First-principles data

hybrid DFT (HSE06) gives P_{N}-Fe_{Ga} in gallium(III) nitride (lowest-energy configuration for each charge state) (remark: not checked against measurements) a transition level above the valence band top at a hydrostatic volume change of -1.5% (+1/0) of 0.976 eV, a transition level above the valence band top at a hydrostatic volume change of +1.5% (+1/0) of 0.916 eV, a transition level above the valence band top at -2% biaxial strain in the (001) plane (+1/0) of 0.783 eV, a transition level above the valence band top at +2% biaxial strain in the (001) plane (+1/0) of 0.947 eV, a transition level above the valence band top at -1% strain under uniaxial stress along [100] in the most favourable orientation (+1/0) of 0.882 eV and a transition level above the valence band top at +1% strain under uniaxial stress along [100] in the most favourable orientation (+1/0) of 0.934 eV.
hybrid DFT (HSE06) gives C on O's site next to Zn on Al's site in α-Al2O3 (space group R-3c) (in its lowest form at each charge) (remark: the supercell may bias an open shell's anisotropy; not checked against measurements) a transition level above the valence band top at a hydrostatic volume change of -1.5% (+2/+1) of 2.980 eV, a transition level above the valence band top at a hydrostatic volume change of +1.5% (+2/+1) of 3.080 eV, a transition level above the valence band top at -2% biaxial strain in the (001) plane (+2/+1) of 2.965 eV, a transition level above the valence band top at +2% biaxial strain in the (001) plane (+2/+1) of 2.920 eV, a transition level above the valence band top at -1% strain under uniaxial stress along [100] in the most favourable orientation (+2/+1) of 3.025 eV and a transition level above the valence band top at +1% strain under uniaxial stress along [100] in the most favourable orientation (+2/+1) of 2.980 eV.
hybrid DFT (HSE06) gives C_{i}-Ge_{C} in cubic diamond (carbon) (lowest-energy configuration for each charge state) (remark: the spin is unsure) a transition level above the valence band top at a hydrostatic volume change of -1.5% (0/-1) of 3.042 eV, a transition level above the valence band top at a hydrostatic volume change of +1.5% (0/-1) of 3.043 eV, a transition level above the valence band top at -2% biaxial strain in the (001) plane in the most favourable orientation (0/-1) of 2.799 eV, a transition level above the valence band top at +2% biaxial strain in the (001) plane in the most favourable orientation (0/-1) of 2.784 eV, a transition level above the valence band top at -1% strain under uniaxial stress along [110] in the most favourable orientation (0/-1) of 2.936 eV and a transition level above the valence band top at +1% strain under uniaxial stress along [110] in the most favourable orientation (0/-1) of 2.955 eV.